First-principles data

With ωB97X-D3(BJ), we obtain for the gas-phase reaction MoCl5 + Si(OH)(NH2)3 → Mo(OSi(NH2)3)Cl4 + HCl (second reactant: a molecular model of a silanol on nitride; surface modeled: silicon nitride) a new Mo–O bond length in the first product of 1.73 angstrom, a MBO of the newly formed Mo–O bond in product 1 of 1.29, a Hirshfeld stockholder charge on the first product's molybdenum atom of 0.73 e, a length of the newly formed H–Cl bond in the second product of 1.28 angstrom and a Mayer's bond order for the new hydrogen-chlorine bond in the second-listed product of 0.99.

Calculations on a free-standing (001) film of 6 cation layers cut from polar orthorhombic (Pca21) Hf0.5Zr0.5O2 (polar axis c, Hf and Zr in alternate planes, in-plane lattice relaxed, with areas as cut, bare, faces named by its polarization as cut) with r²SCAN+rVV10 (remark: not checked against measurements; the film left that phase as it relaxed, and what it became depends on the search) yield an avg. O bond length (O CN = 2, negative polar face) of 1.98 angstrom, an average Bader charge of 2-fold cation-coordinated oxygen at the negatively polarized surface of -1.24 e, an avg. O bond length (O CN = 4, negative polar face) of 2.22 angstrom and an average Bader charge of 4-fold cation-coordinated oxygen at the negatively polarized surface of -1.37 e.